Computed values

* Ag2ScSn (P4/mmm): DFT (r2SCAN) ρ 7.919 g cm⁻³, average nearest-neighbour interatomic distance 2.992 angstrom, unit-cell parameter a 4.231 angstrom, unit cell dimension c 4.443 angstrom, average distance from the Ag site to its 12 nearest neighbors 3.043 angstrom
* Ba2AgAs (#225): DFT (PBEsol) calculated lowest direct bandgap 0.427 eV
* Al7GaC2O8 (#8): SevenNet-0+D3(BJ) (machine-learned potential) volume per atom 13 Å3/atom
* Ti3ZnC (#194): hybrid DFT (HSE06) (remark: without LO-TO splitting) ω_max(Γ) 789 1/cm
* Ba3S2Se (#164): rMGGAC average electron effective mass 0.43 m0
* Rb2BiOF5 (#107): hybrid DFT (HSE06) lowest Γ-point phonon frequency excluding acoustic modes (imaginary reported as negative) -30.26 1/cm
* Hf2Ru3Sn (#164): PET-OMat-S (machine-learned potential) G_VRH 101.8 GPa, Hill Young's modulus EH 259.5 GPa, stiffness matrix element C11 325.2 GPa, stiffness matrix element C12 122.2 GPa, stiffness matrix element C13 128.5 GPa, stiffness matrix element C33 317.5 GPa
* V3Cr (#71): DFT (r2SCAN) volume per atom 13 Å3/atom
* LaAuO2 (R-3m): DFT-LDA volume per atom 19 Å3/atom
* zinc-blende aluminum arsenide (#216), biaxially strained by +2% in the (111) plane, cell otherwise fixed: r2SCAN+D4 calculated lowest direct bandgap 2.260 eV [observed: unstrained AlAs (F-43m): smallest direct gap 3.0 eV (298 K)]
* CdZrSeO6 (#149): DFT-LDA (remark: without LO-TO splitting) ω_max(Γ) 679 1/cm
* Sc2TiNbGe2 (P-4m2): DFT (r2SCAN) lowest Γ-point phonon frequency excluding acoustic modes (imaginary reported as negative) 126.3 1/cm